## low-density amorphous structure of InGaZnO$_4$ at 4.75 grams per cubic centimetre, In atom (neighbours O at 2.07, 2.08, 2.12, 2.17 and 2.22 Å; nearest metal Ga at 2.84 Å; 5.06 Å from the defect) at an O vacancy (charge +1; the missing O was bonded to 1 In and 2 Ga; nearest metals In at 1.7 Å, Ga at 1.8 Å, Ga at 2.3 Å, Ga at 3.2 Å and Ga at 3.6 Å)
DFT-r2SCAN results
remark: not checked against measurements; a learned potential made the glass; this method's Ga and In couplings were 30 to 70% too small in two measured radicals; the isotropic part lacks core polarization; this form is never the stable one in HSE06
Fermi contact term for ¹¹⁵In: 298 MHz
¹¹⁵In hyperfine coupling tensor principal component (smallest in magnitude): 291 MHz
principal hyperfine parameter A$_{ii}$ of ¹¹⁵In (second largest in magnitude): 291 MHz
principal hyperfine parameter A$_{ii}$ of ¹¹⁵In (largest in magnitude): 310 MHz